monoclinic niobium vanadium selenide NbVSe5 [C2] by DFT-PBEsol -> electronic density of states near the Fermi level (within about 0.4 eV) 0.595 states/eV per atom
cubic Li-Cd-Sn compound Li2CdSn [F-43m] by DFT-PBEsol -> wavenumber of the lowest-lying optical phonon at the Brillouin zone centre (negative if imaginary) 126.9 1/cm
cubic zinc nickel hydride ZnNiH3 [Pm-3m] by DFT-HSE06 -> formation enthalpy 0.22 eV atom⁻¹
VPd2 [Immm], -2.4% uniaxial strain along [001], other dimensions held by DFT-PBEsol (remark: without LO-TO splitting) -> ω_max(Γ) 245 1/cm
cubic gallium vanadium oxide GaVO4 [F-43m] by DFT-r2SCAN (remark: doubtful) -> harmonic average of the effective mass of holes over crystal directions 2.929 m_e
orthorhombic Zr-V-Mo compound ZrV2Mo3 [Cmmm], on the lattice of TiV2Mo3 by DFT-r2SCAN -> e-ph coupling constant 0.602, electronic mean free path at T = 300 K 5.446 nm
trigonal GaAl2BP4 [P3m1] by DFT-HSE06 -> theoretical E_g 1.51 eV
rhombohedral HfSn3S5Se3 [R3m] by DFT-PBEsol -> mean atomic volume 24.2 A^3/atom
tetragonal W-Rh-Al compound WRh2Al [I4/mmm] by MACE-MPA-0 (machine-learned potential) (remark: without LO-TO splitting) -> ω_max(Γ) 240 1/cm
trigonal Mg2SiO4 [P-3m1], +1.2% uniaxial strain along [11-20] by DFT-HSE06 -> theoretical E_g 6.64 eV; vs experimental value: unstrained Mg2SiO4 (forsterite, Pnma): optical gap 7.5 eV (single crystal, onset of absorption, possibly excitonic, band gap may be higher, optical transmission)
triclinic rubidium indium bromide RbInBr6 [P1] by DFT-r2SCAN -> theoretical E_g^dir 2.571 eV
tetragonal magnesium silver tin selenide MgAg2SnSe4 [I-42m], +1% biaxial strain in the (100) plane, other dimensions held by DFT-HSE06 -> theoretical E_g^dir 1.029 eV, E_strain 1.661 meV atom⁻¹, average of the two in-plane principal stresses (tension taken as positive) 0.943 GPa